DFT results

According to the study of a defect in DD-RSH-CAM (with r2SCAN's lattice and size correction), interstitial H in Mg3ZnO4 [Cm] has an E_A − E_VBM of the defect (DD-RSH-CAM) of 5.41 eV, a min(E_T − E_V, E_C − E_T) for the deepest defect level in DD-RSH-CAM of 1.01 eV, a DD-RSH-CAM donor ionization energy of interstitial hydrogen (level below E_C) of 1.01 eV and a formation energy of interstitial H⁺ with the Fermi level at the valence band maximum (DD-RSH-CAM, H2 gas reference) of -2.89 eV. According to r2SCAN, the (110) surface of ScW7Mo24 [Fm-3m] has a surface formation energy of 3.05 J m⁻². According to r2SCAN, GaHf(001) surface [Pbcm, #57] has a WF of 3.74 eV. At the r2SCAN+rVV10 level, lutetium dodecaboride [Fm-3m, #225] (spin-restricted) shows a cell volume per atom of 7.9 Å^3/atom.